{"formula": "Ba2SnTiO6", "sg": "P4/mmm, #123", "xc": "DFT (PBE)", "lattice constant a [Å]": 4.119, "lattice constant c [Å]": 8.197, "density [g/cm³]": 6.414, "mean distance to the nearest neighbour [Å]": 2.192}
{"formula": "In3GaSe4", "sg": "Cm, #8", "xc": "HSE06@PBE", "computed band gap [eV]": 0.9}